Calculated properties

gas-phase ligand exchange Mo(CH2CHCH2)Cp(CO)2 + AlH3 → MoH(CH2CHCH2)(CO)2 + AlH2Cp
functional: ωB97X-D3(BJ)
Mo-C distance (reacting bond in the first reactant): 2.29 Å
Mo-C Mayer bond order (reacting bond in the first reactant): 1.94
Hirshfeld charge on the Mo in the first reactant: 0.38 e
Al-H distance (reacting bond in the second reactant): 1.59 Å
Al-H Mayer bond order (reacting bond in the second reactant): 0.95
Hirshfeld charge on the Al in the second reactant: 0.49 e

the product complex of the gas-phase protolysis Mo(CH2CHCH2)Cp(CO)2 + N2H4 → Mo(CH2CHCH2)(NH2NH)(CO)2 + CpH, singlet
functional: ωB97X-D3(BJ)
Mo-C distance (bond that the reaction breaks): 2.54 Å
Mo-C Mayer bond order (bond that the reaction breaks): 0.71
H-N distance (bond that the reaction breaks): 2.29 Å
H-N Mayer bond order (bond that the reaction breaks): 0.00
Mo-N distance (bond that the reaction forms): 2.12 Å
Mo-N Mayer bond order (bond that the reaction forms): 1.33

gaseous MoMeCl4, name: tetrachloro(methyl)molybdenum
functional: ωB97X-D3(BJ)
Mo-C distance: 2.090 Å
shortest Mo-Cl distance (center to ligand): 2.199 Å
longest Mo-Cl distance (center to ligand): 2.281 Å
smallest C-Mo-Cl angle: 83 degrees
largest C-Mo-Cl angle: 123 degrees
smallest Cl-Mo-Cl angle: 89 degrees

gaseous MoMeCl5
functional: PBE0-D3(BJ)
Mo-C distance (centre to ligand): 2.150 Å
shortest Mo-Cl distance (centre to ligand): 2.255 Å
longest Mo-Cl distance (centre to ligand): 2.389 Å
intrinsic atomic orbital charge on the central Mo: 1.25 e
Bader charge on the central Mo: 2.14 e

reactant complex of the gas-phase ligand exchange MoCp(CO)2(NO) + AlCl3 → MoCl(CO)2(NO) + AlCpCl2, singlet spin state
functional: ωB97X-D3(BJ)
Mo-C distance (bond that the reaction breaks): 2.33 Å
Mo-C Mayer bond order (bond that the reaction breaks): 1.88
Al-Cl distance (bond that the reaction breaks): 2.11 Å
Al-Cl Mayer bond order (bond that the reaction breaks): 1.14
Mo-Cl distance (bond that the reaction forms): 4.39 Å
Mo-Cl Mayer bond order (bond that the reaction forms): 0.00

transition state of the gas-phase protolysis Mo(CH2CHCH2)Cp(CO)2 + HI → Mo(CH2CHCH2)I(CO)2 + CpH, singlet-state reaction
functional: ωB97X-D3(BJ)
Mo-C distance (breaking bond): 2.27 Å
Mo-C Mayer bond order (breaking bond): 2.19
H-I distance (breaking bond): 2.25 Å
H-I Mayer bond order (breaking bond): 0.41
Mo-I distance (forming bond): 4.06 Å
Mo-I Mayer bond order (forming bond): 0.07

gaseous Mo(CO)(NO), name: carbonyl(nitrosyl)molybdenum
functional: ωB97X-D3(BJ)
remark: a ground state's spin is unsure
Mo-C distance: 1.910 Å
Mo-N distance: 1.739 Å
C-Mo-N angle: 87 degrees